ordered Zn0.5Cd0.5P4 (space group P-1, #2) | DFT (r2SCAN) | calculated lowest direct bandgap 0.424 eV
La4IrO7 (space group C2/m, #12) | DFT (PBEsol) | volume 15.1 Å³ per atom
RuCoSi4 (space group R-3m, #166) | DFT (PBEsol) | DOS within ~0.4 eV of EF 0.405 states/eV per atom
carbon dioxide (CO2) (space group Pbcn, #60) | HSE06+D3 | calculated lowest direct bandgap 8.344 eV